First-principles data

We ran r2SCAN on HSE06 geometries on the N-O pair (N_B–O_N) in h-boron nitride in P63/mmc (at the measured lattice, charge 0, spin 1/2, about Cs symmetry, nucleus: N with 2 N at 1.39 Å, part of the defect and with the most spin) (remark: in a test radical the isotropic part was over 25% off the all-electron value) and found that its isotropic ¹⁴N hyperfine coupling a is 62.6 MHz and its axial ¹⁴N hyperfine coupling b (A∥ = a + 2b) is 41.5 MHz.
We ran PBEsol on HSE06 geometries on Re at the Ga position (Re_Ga) in hexagonal gallium nitride (charge +3, spin 1/2, about Cs symmetry, nucleus: N with 1 Re at 1.88 Å and 3 Ga at 2.08 to 2.09 Å, 1.88 Å from the atom with the most spin) and found that its isotropic ¹⁴N hyperfine coupling a is -0.93 MHz, its axial ¹⁴N hyperfine coupling b (A∥ = a + 2b) is 3.58 MHz, its quadrupole coupling eQVzz/h of ¹⁴N is -0.59 MHz and its net spin on the atom (in its Voronoi cell) is 0.070 electrons.
When the Hf-vacancy pair (Hf_Al–V_N) in wurtzite aluminum nitride in P63mc (charge 0, spin 1, about Cs symmetry, nucleus: N with 4 Al at 1.87 to 1.91 Å, 3.57 Å from the atom with the most spin, mean of 2 alike) is calculated with DD-PBE0 on HSE06 geometries, the isotropic ¹⁴N hyperfine coupling a is 10.1 MHz, the axial ¹⁴N hyperfine coupling b (A∥ = a + 2b) is 1.30 MHz, the quadrupole coupling eQVzz/h of ¹⁴N is -0.17 MHz and the net spin on the atom (in its Voronoi cell) is 0.059 electrons.